Computed values

Formula; Space group; System; Method; Remark; Theoretical band gap [eV]; observed
BaSn2O2(OH)2; P2_1/m, no. 11; -; r2SCAN+rVV10; -; 2.20; -
Rb2BaI4; I-42d, no. 122; -; HSE06 hybrid DFT; -; 4.86; -
PtBr2 (platinum(II) bromide); Pnnm, no. 58; -; HSE06 hybrid DFT; -; 2.02; -
ordered CsCaBr0.5Cl2.5; I4/mmm, no. 139; -; r2SCAN+rVV10; -; 5.74; -
Na2TeBr6; P-31m; -; HSEsol; -; 2.99; -
CO2; Cmce; -; PBE0; -; 9.07; -
Cs4PtCO3; Cm, no. 8; -; HSE06 hybrid DFT; -; 2.97; -
NdPbSb2; Pmmn, no. 59; spin-restricted; r2SCAN+rVV10; 4f levels left out; 0.00; -
NaBiTc2O6; R3; -; HSE06 hybrid DFT; -; 2.26; -
BiSeI (bismuth selenoiodide); P3m1, no. 156; -; r2SCAN+rVV10; -; 1.75; BiSeI (SbSI type, Pnma): band gap = 1.32 eV
Sr2NiIrO6; P21/c; -; r2SCAN+U; -; 0.87; -
IrTeCl; P-3, no. 147; -; HSE06 hybrid DFT; -; 1.67; -
BiPd6Te3; C2/m, no. 12; -; r2SCAN meta-GGA; -; 0.00; -
Tl2BeCl4; I-42m; -; r2SCAN+rVV10; -; 2.41; -
AuTlP; C2/m, no. 12; -; HSE06 hybrid DFT; -; 0.00; -
LaBiOSe2; P4/nmm, no. 129; -; r2SCANh; -; 1.20; -
cubic perovskite barium stannate; -; -; HSE06 hybrid DFT; -; 2.51; band gap = 3.1 eV (perovskite)
Li2MoAl; P4/nmm, no. 129; -; r2SCAN meta-GGA; -; 0.00; -
marcasite-type ruthenium ditelluride; Pnnm, no. 58; -; HSE06 hybrid DFT; -; 1.08; RuTe2 (phase not stated): band gap = 0.25 eV
ordered Sr0.5Ca0.5I2; I-4m2, no. 119; -; r2SCAN+rVV10; -; 3.94; -
AlPO4 (aluminum phosphate); P6_3, no. 173; -; r2SCAN meta-GGA; -; 6.15; AlPO4 (phase not stated): optical gap = 8.1 eV
SnP2Se6; P-31c; start: r²SCAN; GW (G0W0 from r2SCAN); -; 1.25; -
Tl2InBr3; Cmcm; -; HSE06 hybrid DFT; -; 2.23; -
Re4As6S3; R3m, no. 160; -; r2SCAN meta-GGA; -; 0.00; -